Computed values

formula  space group  case  functional  E_surf [J m⁻²]
AuCs2Br7  I4/mmm  (100) facet, film thickness 15.9 Å  HSE06  0.06